Simulation summary

bare, unpassivated (110) GaAs, Cl atom (bonded to As of the surface) of reacted ClF3 (split into Cl (on As), F (on As) and 2 × F (on Ga)), adsorbed at a surface density of 0.74 × 10¹⁴ per cm² | PBEsol ΔSCF on r2SCAN+rVV10 geometries (remark: its lab check passed, but had no case like this; other products may be lower) | Cl 2p3/2 BE (vs. E_vac of the adsorbate-free surface, one-point calibration to experiment): 203.58 eV